formula  system  theory  remark  C_Q(¹¹⁵In) [MHz]  asymmetry parameter η of the electric field gradient tensor
low-density a-InGaZnO4 (ρ = 4.75 g/cm³)  In atom (with a share of the trapped electrons; neighbours O at 2.07, 2.30 and 2.31 Å; nearest metal In at 2.80 Å; 1.41 Å from the defect) at an O vacancy holding one H (charge -1; as H on metal; the missing O was bonded to 2 In and 1 Zn; nearest metals In at 1.4 Å, In at 2.4 Å, Zn at 2.6 Å, Ga at 3.1 Å and In at 3.7 Å)  LAK on r2SCAN geometries  such values missed their lab check, which had only other elements; a learned potential made the glass; metals trap two of the electrons, and in HSE06 such forms are almost never as stable as charge +1  -408  0.17